[PBE+U] Mn6NaO8Y (R3): largest spin moment on one atom = 4.480 μB
[PBE+U] O7Pt2V2 (Fd-3m): largest spin moment on one atom = 1.950 μB